First-principles data

Within rev-vdW-DF2, the (100) face of rhodium with one carbon atom incorporated substitutionally in its first atomic layer (C relaxes off the site) (remark: this method missed its lab check on pure metals) is found to have a substitution energy (C taken from gaseous CH4 minus 2 H2, Rh returned to solid Rh) of 1.60 eV and a segregation energy (from the like site 3.7 Å deep, negative if this site is favored) of -1.97 eV.
Within RPBE + a Boltzmann size-effect model, Au2TiAl (Fm-3m) ((110) top surface, current in that plane and perpendicular to [1-10], single crystal with fully diffuse surfaces) (remark: not checked against measurements; its bulk resistivity comes from a calculation that missed its lab check; the lattice has imaginary phonons at 295 K in one or more functionals) is found to have a thin-film resistivity at 295 K (5 nm thick) of 61.6 μΩ cm, a thin-film resistivity at 295 K (10 nm thick) of 56.5 μΩ cm and a thin-film resistivity at 295 K (20 nm thick) of 53.9 μΩ cm.
aqueous-phase Si–O bond scission in the SiO2 cluster model Si(OH)3-OSi(OH)3 by HO2⁻ without O–O cleavage in the anion (3 further explicit waters, etchant at 1 mol/L, associative path) was studied in ωB97M-V/C-PCM//B3LYP-D4 (remark: this method missed its lab check), where its Gibbs energy of the reactant complex relative to the separated reactants (25 °C) equals -31.3 kJ/mol, its Gibbs energy of the first transition state relative to the separated reactants (Si-O forms and H transfer, 25 °C) equals 6.7 kJ/mol, its Gibbs energy of the intermediate relative to the separated reactants (adduct, 25 °C) equals -12.5 kJ/mol, its Gibbs energy of the second transition state relative to the separated reactants (Si-O breaks, 25 °C) equals 27.1 kJ/mol and its Gibbs energy of the product complex relative to the separated reactants (25 °C) equals -4.7 kJ/mol.
An O atom (bonded to 2 In, 1 Ga and 1 Zn at 2.08 to 2.33 Å) in amorphous InGaZnO4 of low density (5.24 g/cm³) (defect-free, quenched sample 1) was studied in r2SCAN (remark: such values missed their lab check; a learned potential made the glass), where its quadrupole coupling C_Q of ¹⁷O equals -3.18 MHz and its field-gradient asymmetry η equals 0.56.
Within r²SCAN with semicore states, a Zn atom (bonded to 4 O at 1.94 to 2.06 Å) in amorphous indium gallium zinc oxide with an atomic ratio of In:Ga:Zn = 1:1:4 (defect-free, quenched sample 2) (remark: such values missed their lab check; a learned potential made the glass) is found to have a quadrupole coupling C_Q of ⁶⁷Zn of 13.8 MHz.
Within LDA on r²SCAN+rVV10 geometries, a 180° domain wall of (100) orientation in Hf0.75Ce0.25O2 in its polar orthorhombic Pca2_1 structure (with the tetragonal pattern kept and the polar layers shifted by half a cell, cations ordered with one Ce in each 12-atom cell) (remark: not checked against measurements; the cell's two walls may interact) is found to have a wall energy of 261.2 mJ/m² and a barrier for the whole wall to move one step (with oxygen staying in its cation tetrahedron) of 26.0 mJ/m².
Randomly placed interstitial O atoms in Ir (Fm-3m) (5.8 per 100 lattice sites) was studied in r²SCAN on PBEsol geometries, where its density of states at the Fermi level equals 0.88 states/(eV atom).
Within ωB97X-D3(BJ), gaseous CoCl2(AsH3)⁺ (quintet, cation of: (arsine)dichlorocobalt) (remark: a ground state's spin is unsure) is found to have a Co-Cl distance (center to ligand) of 2.045 Å, a Co-As distance of 2.485 Å, a smallest As-Co-Cl angle of 105 degrees, a largest As-Co-Cl angle of 106 degrees and a Cl-Co-Cl angle of 148 degrees.
the Ti(HCl)(NH2) adsorbate on the N/Ti-terminated TiN(100) facet was studied in RPBE//rev-vdW-DF2 (remark: the same calculation in rev-vdW-DF2 missed its lab check; some starts fell apart, so it may be short-lived), where its formation energy (against Ti(s), HCl(g), NH3(g) and H2(g)) equals 0.78 eV.
Within PBEsol, Gd-substituted wurtzite AlN (8.33% cation-site substitution) ((0001) film at 0% biaxial strain, one quasi-random Al44Gd4N48 cell) (remark: the same calculation in r2SCAN+rVV10 missed its lab check) is found to have an electromechanical coupling kt² of 8.9 %.
Within transition-state theory on ωB97M-V//r²SCAN+rVV10, the etch step *Hf + *NH2 + HF(g) + H2O(g) → *Hf-F + H2O(g) + NH3(g) (HF turning NH2 into NH3, with H2O as the proton's relay) on aminated m-HfO2(001) with 3.8 bridging NH2 and 3.8 bridging OH per nm² (1.06 nm² cell) (remark: not checked against measurements; the products lie above the transition state; the surface is metastable, as it has a lower form) is found to have a log10 of the rate constant of crossing the barrier in s⁻¹ (from the adsorbed state, 25 °C) of 10.9, a log10 of the rate constant of crossing the barrier in s⁻¹ (from the adsorbed state, 250 °C) of 11.7 and a log10 of the rate constant of crossing the barrier in s⁻¹ (from the adsorbed state, 600 °C) of 12.1.
Within RPBE ΔSCF on r²SCAN+rVV10 geometries, a Ti atom (bonded to 4 F) of gaseous titanium tetrafluoride (TiF4) (isolated molecule) (remark: less sure for a transition metal in a compound) is found to have a core-level Ti 2p3/2 binding-energy shift (relative to Ti bonded to 4 Cl in gaseous TiCl4) of 2.32 eV.
Within PBEsol ΔSCF on r²SCAN+rVV10 geometries, a C atom (in C3H7Cl2Si; bonded to 2 H, C and Si) of reacted Si(nPr)Cl3 (split into C3H7Cl2Si (on O) and Cl (on Si)) on dried amorphous SiO2, with strained, exposed Si and 1.4 free OH per nm² (coverage 0.69 per nm²) (remark: not checked against measurements; one small patch, and a learned potential made the glass; the surface is metastable, as it has a lower form; other products may be lower) is found to have a core-level C 1s binding-energy shift (relative to C bonded to 2 H, C and Si in gaseous Si(nPr)Cl3) of -0.53 eV.
the reactant complex of the gas-phase protolysis MoH2Cp2 + CH3OH → MoH(CH3O)Cp2 + H2 (singlet) was studied in ωB97X-D3(BJ), where its H-H distance (bond that the reaction forms) equals 1.91 Å and its H-H Mayer bond order (bond that the reaction forms) equals 0.03.
the loss of one H atom from adsorbed CCH2CH2CO to the Ru(0001) surface, leaving CCHCH2CO* and H* was studied in harmonic transition-state theory on r²SCAN+rVV10//rev-vdW-DF2 (remark: the same calculation in rev-vdW-DF2 missed its lab check on barriers), where its log10 of the forward rate constant in s⁻¹ (200 °C) equals 9.2, its log10 of the forward rate constant in s⁻¹ (300 °C) equals 9.8, its log10 of the forward rate constant in s⁻¹ (400 °C) equals 10.3 and its log10 of the backward rate constant in s⁻¹ (300 °C, per site at unit coverages) equals 8.1.
Within harmonic transition-state theory on r²SCAN+rVV10//rev-vdW-DF2, the reaction SiH2Cl2* → SiH2Cl* + Cl* on Si-terminated ZrSi2(021) (axes c < a < b) (remark: the same calculation in rev-vdW-DF2 missed its lab check on barriers; DFT didn't follow the whole path) is found to have a log10 of the forward rate constant in s⁻¹ (200 °C) of 10.1, a log10 of the forward rate constant in s⁻¹ (300 °C) of 10.5, a log10 of the forward rate constant in s⁻¹ (400 °C) of 10.7, a log10 of the backward rate constant in s⁻¹ (300 °C, per site at unit coverages) of -3.8 and a log10 of the reaction probability per collision from the gas (300 °C) of -2.1.
The reaction Ru(tmm)(CO)3 → Ru(tmm)(CO)2* + CO (Ru(tmm)(CO)3 = tricarbonyl(trimethylenemethane)ruthenium) at a full inhibitor layer of (dimethylamino)trimethylsilane (bound by SiMe3(NMe2) + H* → SiC3H9* + C2H7N; 2.5 per nm²), less one molecule per cell, on non-crystalline RuO2 skin on Ru(0001) carrying 3.8 OH groups per nm² (native oxide of ruthenium, modelled) (1.57 nm² cell, gas at 10 Pa) was studied in transition-state theory on r²SCAN+rVV10 (remark: not checked against measurements; from a constrained structure, not a true saddle; one patch of a glass that a learned potential made; the true top may be higher; with estimated vibrations), where its log10 of the net rate per site in s⁻¹, ignoring competing reactions (150 °C) equals -5.7, its log10 of the net rate per site in s⁻¹, ignoring competing reactions (250 °C) equals -4.9 and its log10 of the net rate per site in s⁻¹, ignoring competing reactions (350 °C) equals -4.3.
the reaction CH2CHO(g) + e⁻ → CHCHO⁺(g, rearranged) + H⁻(g) + e⁻ (parent molecule: vinoxy radical) was studied in B2GP-PLYP-D3(BJ)//ωB97X-D3(BJ) (remark: not checked against measurements), where its thermochemical threshold energy at 0 K equals 10.41 eV.
a pair of neutral F and Os atoms in vacuum (lowest electronic state found) was studied in scalar-relativistic r²SCAN, where its highest occupied orbital energy (0.5 Å apart) equals -4.90 eV, its highest occupied orbital energy (0.6 Å apart) equals -4.37 eV, its highest occupied orbital energy (0.7 Å apart) equals -3.88 eV, its highest occupied orbital energy (0.8 Å apart) equals -3.45 eV, its highest occupied orbital energy (0.9 Å apart) equals -3.16 eV and its highest occupied orbital energy (1 Å apart) equals -3.01 eV.
Within rev-vdW-DF2//r²SCAN+rVV10, the reaction SiH3CH3(g) → SiH2CH3* + H* (dissociative adsorption) at two neighbouring rebonded atoms at a step's foot (bare Si and bare Si) on clean Si(001)-2×1 with rebonded SB steps (4.73 nm² cell) (remark: not checked against measurements; other bonds change too; the steps were kept buckled, though a level form with spins is lower in some methods) is found to have an adsorption energy before reaction (negative if bound) of -0.63 eV.
Within ωB97M-V/C-PCM//B3LYP-D4, the aqueous cleavage of the Ge-O bond of GeH(GeH3)2-OH (a cluster model of germanium) by H2O2 (keeping its O-O bond) (3 further explicit waters, etchant at 1 mol/L, associative path) (remark: this method missed its lab check) is found to have a Gibbs energy of the reactant complex relative to the separated reactants (25 °C) of 32.1 kJ/mol, a Gibbs energy of the first transition state relative to the separated reactants (Ge-O forms and 2 H transfers, 25 °C) of 106.7 kJ/mol, a Gibbs energy of the intermediate relative to the separated reactants (adduct, 25 °C) of 102.9 kJ/mol, a Gibbs energy of the second transition state relative to the separated reactants (Ge-O breaks and 2 H transfers, 25 °C) of 102.8 kJ/mol and a Gibbs energy of the product complex relative to the separated reactants (25 °C) of 23.0 kJ/mol.
A substitutional Mg impurity at the Zr site in monoclinic zirconium(IV) oxide (P21/c) (charge -1, spin 1/2, about C1 symmetry, nucleus: O with 2 Zr at 1.99 to 2.02 Å and 1 Mg at 2.14 Å, 2.76 Å from the atom with the most spin) was studied in DD-PBE0 on HSE06 geometries (remark: this charge is never the stable one), where its isotropic ¹⁷O hyperfine coupling a equals -3.54 MHz, its axial ¹⁷O hyperfine coupling b (A∥ = a + 2b) equals -4.63 MHz, its quadrupole coupling eQVzz/h of ¹⁷O equals 1.10 MHz and its net spin on the atom (in its Voronoi cell) equals 0.025 electrons.
the ion-pair process e⁻ + BCl2(PH3) → [BCl2]⁻ + [PH3]⁺ + e⁻ (gas phase) was studied in PBE0-D3(BJ)//ωB97X-D3(BJ) (remark: not checked against measurements), where its thermochemical threshold energy at 0 K equals 9.58 eV.
An In atom (bonded to 5 O at 2.06 to 2.19 Å) in amorphous indium gallium zinc oxide with an atomic ratio of In:Ga:Zn = 3:1:1 (defect-free, quenched sample 3) was studied in LAK on r²SCAN geometries (remark: such values missed their lab check, which had only other elements; a learned potential made the glass), where its quadrupole coupling C_Q of ¹¹⁵In equals 90 MHz.
Within transition-state theory on rev-vdW-DF2//r²SCAN+rVV10, the reaction O-H* + Ru(EtCp)2 → O-Ru(EtCp)* + EtCpH (Ru(EtCp)2 = bis(ethylcyclopentadienyl)ruthenium) at a full inhibitor layer of trimethoxy(propyl)silane (bound by Si(nPr)(OMe)3 + H* → SiC5H13O2* + CH4O; 2.0 per nm²), less one molecule per cell, on OH-terminated amorphous TiO2 (4.1 OH nm⁻²) (1.46 nm² cell, gas at 10 Pa) (remark: not checked against measurements; one patch of a glass that a learned potential made; the product can fall back, so it assumes a further step that takes 1 s; with estimated vibrations) is found to have a log10 of the net rate per site in s⁻¹, ignoring competing reactions (150 °C) of -14.5, a log10 of the net rate per site in s⁻¹, ignoring competing reactions (250 °C) of -12.3 and a log10 of the net rate per site in s⁻¹, ignoring competing reactions (350 °C) of -9.8.
Hf0.5Zr0.5O2 (Pca2₁) doped with Ti at 6.25% of the cation sublattice ((111) film at +3% biaxial strain, one quasi-random Hf15Zr15Ti2O64 cell, uniform polarization reversal with oxygen crossing the cation planes, through Pbcm) was studied in HSE06 on r²SCAN+rVV10 geometries, where its calculated band gap (at the transition state) equals 4.6 eV.
Within RPBE//rev-vdW-DF2, the elementary step SiF2I2* → SiF2I* + I* over the silicon-terminated (021) facet of C49-phase TiSi2 (axis convention a < c < b) is found to have an energy of the transition state relative to the gas-phase reactant of 0.63 eV.
A Si dangling bond (backed by three Si, a model of the Pb1 centre) with P in place of the Si near the interface of interface between Si4O5N2 and Si(001) (1.1 Å into the Si from interface 2) was studied in r2SCAN (remark: one site in one model; shallow levels aren't counted), where its stable charge across the gap of Si equals 0.00 e.
Within CCSD(T)//ωB97X-D3(BJ), the gas-phase dissociative ionization e⁻ + AlMe(NHtBu) → AlMe + NHtBu⁺ (rearranged) + 2 e⁻ (remark: not checked against measurements) is found to have a thermochemical threshold energy at 0 K of 7.74 eV.
Within RPBE ΔSCF on r²SCAN+rVV10 geometries, a C atom (in C2H3O; bonded to 3 H and C) of reacted acetic acid (split into C2H3O (on Ni and Si) and OH (on Si)) on NiSi(010) (clean surface, Pnma indexing, b = shortest axis) (coverage 0.89 per nm²) (remark: its lab check passed, but had no case like this; the thin slab distorts; the surface is metastable, as it has a lower form; other products may be lower) is found to have a core-level C 1s binding energy (from the Fermi level, calibrated to one measured line) of 284.31 eV.
SiH2I2 on β-Si3N4(0001) with surface coverages of 6.0 NH2/nm² and 6.0 NH/nm² (coverage 0.67 per nm², intact) was studied in r²SCAN+rVV10 (remark: not checked against measurements), where its adsorption energy (negative if bound) equals -0.68 eV.
the SiHClBr + H⁺ + 2e⁻ channel in the electron ionization of gas-phase SiH2ClBr was studied in r²SCAN-D4//ωB97X-D3(BJ) (remark: not checked against measurements), where its thermochemical threshold energy at 0 K equals 17.23 eV.